Simulation summary

With RPBE-D3//r2SCAN+rVV10, we obtain for SiH3(NMe2) adsorbed on Si(100)-(2×1), with one H on each dimer atom (adsorbed as the whole molecule, 0.85 per square nanometre) (remark: not checked against measurements) an energy of adsorption, negative when adsorption is favorable of -0.33 eV.
Calculations on SiH2(NMe2)2 adsorbed on fluorinated monoclinic HfO2(-111), with 18.3 F per nm² (adsorbed as the whole molecule, 0.76 per square nanometre) with HSE06-D3//r2SCAN+rVV10 (remark: not checked against measurements; the surface is metastable, as it has a lower form; a bond of the surface opens) yield an energy of adsorption, negative when adsorption is favorable of -1.35 eV.
Calculations on EtSH adsorbed on amorphous SiO2 with 4.1 OH per nm² (adsorbed as the whole molecule, 0.69 per square nanometre) with ωB97M-V//r2SCAN+rVV10 (remark: the same calculation in r2SCAN+rVV10 missed its lab check; one small patch, and a learned potential made the glass; the surface is metastable, as it has a lower form) yield an energy of adsorption, negative when adsorption is favorable of -0.72 eV.
Calculations on Ge(OEt)4 adsorbed on hydroxylated α-Al2O3(0001), with 15.3 bridging OH per nm² (adsorbed as the whole molecule, 0.73 per square nanometre) with RPBE-D3//r2SCAN+rVV10 (remark: not checked against measurements) yield an energy of adsorption, negative when adsorption is favorable of -1.19 eV.